{"formula": "MnP-type PdSi", "sg": "Pnma", "case": "Pt substituting for Pd, 1 in 16", "xc": "HISS", "density of electronic states g(E) within roughly 0.4 eV on either side of the Fermi level [states/eV per atom]": 0.210}
{"formula": "Y4PtIn3", "sg": "P4/mmm", "xc": "r²SCAN", "density of electronic states g(E) within roughly 0.4 eV on either side of the Fermi level [states/eV per atom]": 0.564}
{"formula": "Ca2Rh3Al", "sg": "R-3m", "xc": "HSE06", "density of electronic states g(E) within roughly 0.4 eV on either side of the Fermi level [states/eV per atom]": 0.381}
{"formula": "IrGe4", "sg": "P3121", "case": "substitutional bismuth on the iridium site, 1 in 6", "xc": "HISS", "density of electronic states g(E) within roughly 0.4 eV on either side of the Fermi level [states/eV per atom]": 0.227}
{"formula": "Ti2Mo2AlC3", "sg": "P3m1", "case": "substitutional nitrogen on the carbon site (site 6 of 6), 5.56% N", "xc": "r²SCAN", "density of electronic states g(E) within roughly 0.4 eV on either side of the Fermi level [states/eV per atom]": 0.419}
{"formula": "Ca5Zn3", "sg": "Fmmm", "case": "substitutional silver on the zinc site (site 2 of 3), 1 in 12", "xc": "HSEsol+SOC", "density of electronic states g(E) within roughly 0.4 eV on either side of the Fermi level [states/eV per atom]": 0.665}
{"formula": "ordered CoAs0.25Sb0.75", "sg": "Pmm2", "xc": "HSE06", "density of electronic states g(E) within roughly 0.4 eV on either side of the Fermi level [states/eV per atom]": 0.475}
{"formula": "Ag3Cu5", "sg": "Cmmm", "xc": "PBEsol+D3(BJ)", "density of electronic states g(E) within roughly 0.4 eV on either side of the Fermi level [states/eV per atom]": 0.275}